| compound | symmetry | system | theory | result |
|---|---|---|---|---|
| cubic Ba1 K1 La1 O6 W1 | F4̄3m, no. 216 | - | HSE06 | theoretical band gap E_g 3.96 eV |
| cubic titanium(IV) selenide | Fd3̄m, no. 227 | cell parameters taken from TiS₂ | r2SCAN | average nearest-neighbor distance 2.504 angstrom; Se-site bond length averaged over the 3 nearest neighbours 2.504 angstrom |
| tetragonal ordered PbSn₀.₅Ge₀.₅As₂ | I4̄, no. 82 | - | LDA | lowest optical-branch frequency at the BZ center (negative for an imaginary mode) 30.05 cm^-1 |
| orthorhombic ordered Al₀.₅In₀.₅N | Pmn2₁, no. 31 | - | PET-OMAD-S (machine-learned potential) | Debye temperature (elastic) 549.2 K |